We ran r2SCAN meta-GGA on Y<sub>2</sub>TlF<sub>7</sub> (Pmmn) and found that its net moment is 0.00 μB/atom.

We ran r2SCAN meta-GGA on the (011) surface of ScOF (Fddd) and found that its surface energy is 0.85 J/m2.

When the (111) surface of ThGa2 (P4/nmm) is calculated with DFT (PBE), the work function is 3.73 eV.

We ran HSE (33% exact exchange) with charged-cell correction on beryllium-doped GaP containing 30 mol% GaAs, with a dopant concentration of 10^18 cm⁻³, after growth in 10^−1 bar of hydrogen at 650 °C and anion share 0.57 followed by annealing at 550 °C and found that its acceptor level is 0.0336 eV.

We ran r2SCAN meta-GGA on Na<sub>5</sub>N<sub>3</sub>Cl<sub>4</sub> (C2/m) and found that its electronic permittivity by r2SCAN is 2.40.

When a SnInRh(100) slab (I4/mmm) is calculated with r2SCAN meta-GGA, the work function is 4.45 eV.

We ran r2SCAN meta-GGA on Ra2BaZrO5 (P4mm) and found that its share of the equilibrium shape on its main form of face is 50 %, its elongation of the equilibrium shape is 1 and its formation energy of a 5 nm particle is -3.034 eV per atom.

We ran r2SCAN meta-GGA on Zr5Ga2Si (Cmcm) and found that its net moment is 0.00 μB/atom.

We ran r2SCAN meta-GGA on CaAgSF (Ibam) and found that its density is 4.78 g/cm³, its energy above competing phases is 21 meV/atom and its cohesive energy is 4.42 eV/atom.

When 4H-SiC, doped with 10^17 cm⁻³ Ga, grown at 1200 °C with anion share 1 and 10^0 bar of hydrogen is calculated with VASP (PBEsol with hybrid band edges) (remark: hydrogen from H2 or its compound with the anion, whichever gives it the lower chemical potential), the log10 of the holes per cm³ is 14.42, the acceptor level is 0.454 eV and the supersaturation is -0.0796 eV.

When Au<sub>2</sub>MgI<sub>4</sub> (I4<sub>1</sub>/a) is calculated with r2SCAN+rVV10, the energy of formation is -0.48 eV/atom.

When Cu<sub>9</sub>K<sub>2</sub>S<sub>6</sub> (Pmm2) is calculated with r2SCAN meta-GGA, the density is 4.64 g/cm³, the energy above competing phases is 55 meV/atom, the cohesive energy is 3.65 eV/atom and the states at Fermi level is 0.23 per eV per atom.